DFT results

| Compound | Case | Theory | Remark | avg. Ru-Cl bond length, deposit–substrate [Å] |
|---|---|---|---|---|
| hcp Ru(11$\bar{2}$0) with a Cl coverage of 3.8 atoms/nm², randomly deposited and annealed | 2 structures sampled and averaged, surface repeat unit of 80 Å² | DFT (r2SCAN) | the samples are probably one ordered structure | 2.38 |